crystal & symmetry & system & theory & remark & result \\
\hline
quartz-type gallium phosphate & - & - & r2SCAN & - & average vibrational frequency of the gallium atoms 252 1/cm; average vibrational frequency of the phosphorus atoms 654 1/cm; average vibrational frequency of the oxygen atoms 532 1/cm \\
CoPO4 & Pnma & at 300 K & r²SCAN+U & - & cubic-to-harmonic force ratio in percent at classical thermal displacements 13; 100 × τ$_{4ph}$⁻¹/τ$_{total}$⁻¹ for heat-carrying modes 5; wave-like tunneling share of κ$_L$ in percent 5 \\
AgNb2F12 & P-1 & - & r²SCAN+rVV10 & - & hull distance 0.0 meV/atom; cohesion energy 4.78 eV atom⁻¹; theoretical density 4.14 g/cm^3 \\
monoclinic Zn$_2$VO$_4$ & C2/m, #12 & at 300 K & r²SCAN+U & - & a-axis lattice thermal conductivity 2.8 W/m·K; lattice thermal conductivity along the b axis 6.9 W/m·K; κ$_L$,c 3.7 W/m·K \\
tetragonal MgGa$_2$SnN$_4$ & I$\bar{4}$2m, #121 & holes in the valence band & HSE06 with spin–orbit coupling & - & thermoelectric power at 900 K and a carrier density of 1e+18 cm⁻³ 791 μV K⁻¹; thermoelectric power at 900 K and a carrier density of 1e+19 cm⁻³ 593 μV K⁻¹; thermoelectric power at 900 K and a carrier density of 1e+20 cm⁻³ 396 μV K⁻¹; thermoelectric power at 900 K and a carrier density of 1e+21 cm⁻³ 206 μV K⁻¹ \\
NiZnSb & F-43m & - & r2SCAN & - & maximum phonon energy 28 meV \\
orthorhombic LaY$_3$V$_4$O$_{16}$ & C222, #21 & at 300 K & r2SCAN & - & cubic-to-harmonic force ratio in percent at classical thermal displacements 13; 100 × τ$_{4ph}$⁻¹/τ$_{total}$⁻¹ for heat-carrying modes 7; wave-like tunneling share of κ$_L$ in percent 11 \\
rhombohedral Rb$_4$PbBr$_6$ & R$\bar{3}$c, #167 & - & HSE06 & - & electronic contribution to the dielectric constant 2.96; optical refractive index 1.72; linear birefringence 0.004; normal-incidence reflectivity from ε$_∞$ 0.070; electronic polarizability volume 38.8 Å³ per formula unit \\
GaRhSe3 & Pnma & at 300 K & r²SCAN+rVV10 & - & a-axis lattice thermal conductivity of a single 100 nm grain 2.1 W/m·K; κ$_L$ ∥ b (within one 100 nm grain) 12 W/m·K; κ$_L$ ∥ c (within one 100 nm grain) 2.4 W/m·K \\
tetragonal SrLa$_2$Te$_4$ & I$\bar{4}$2d, #122 & - & r²SCAN+rVV10 and r²SCAN & - & longitudinal e$_{max}$ 0.28 C m⁻²; maximum longitudinal piezoelectric strain constant 6.1 pC/N; maximum shear piezoelectric coefficient d 11.2 pC/N; magnitude of d$_h$ 0.0 pC/N; longitudinal g$_{max}$ 35.7 mV m/N; highest electromechanical coupling constant K² (thickness mode) 0.6 % \\
trigonal MgZn$_2$As$_2$ & P$\bar{3}$m1, #164 & - & HSE06 with spin–orbit coupling & - & Seebeck tensor component S$_{aa}$ at 300 K without doping -609 μV K⁻¹; Seebeck tensor component S$_{aa}$ at 600 K without doping -359 μV K⁻¹; Seebeck tensor component S$_{aa}$ at 900 K without doping -271 μV K⁻¹; intrinsic Seebeck coefficient along the c axis at 300 K -729 μV K⁻¹; intrinsic Seebeck coefficient along the c axis at 600 K -398 μV K⁻¹; intrinsic Seebeck coefficient along the c axis at 900 K -284 μV K⁻¹ \\
orthorhombic CaMnSiO$_4$ & Pnma, #62 & - & r²SCAN+U & without LO-TO splitting & ω$_{max}$(Γ) 938 1/cm \\
Fe3(BO3)2 & Pnnm & - & r²SCAN+U & - & rms vibrational amplitude of iron along a single axis at T = 0 K 0.043 Å; rms vibrational amplitude of boron along a single axis at T = 0 K 0.052 Å; rms vibrational amplitude of oxygen along a single axis at T = 0 K 0.055 Å \\
Sb2TeSe2 & R-3m & holes & HSE06 with spin–orbit coupling & - & maximum S²σ/τ at 300 K 25 ×10¹⁰ W/(m K² s); maximum S²σ/τ at 600 K 50 ×10¹⁰ W/(m K² s); maximum S²σ/τ at 900 K 74 ×10¹⁰ W/(m K² s) \\
Tutton salt Tl$_2$Mg(SeO$_4$)$_2$·6H$_2$O & - & - & r2SCAN & - & H a-axis RMS displacement at 298 K 0.195 Å; root-mean-square displacement of hydrogen atoms along b at 298 K 0.197 Å; r.m.s. amplitude of thermal vibration of H along the c-axis at T = 298 K 0.189 Å; Se a-axis RMS displacement at 298 K 0.149 Å; root-mean-square displacement of selenium atoms along b at 298 K 0.142 Å; r.m.s. amplitude of thermal vibration of Se along the c-axis at T = 298 K 0.131 Å \\
cubic ZrFeRhAl & F$\bar{4}$3m, #216 & - & r2SCAN & - & rms vibrational amplitude of zirconium along a single axis at T = 0 K 0.032 Å; rms vibrational amplitude of iron along a single axis at T = 0 K 0.039 Å; rms vibrational amplitude of rhodium along a single axis at T = 0 K 0.033 Å; rms vibrational amplitude of aluminum along a single axis at T = 0 K 0.048 Å \\